Computed values

HSE06+MBD-FI (on r2SCAN+rVV10's structures) run on Zr₂P₄O₁₁F₆ [P2₁/m, No. 11], scheme: MBD-FI, parts: chains finished: HSE06+MBD-FI chain binding energy = 194 meV/Å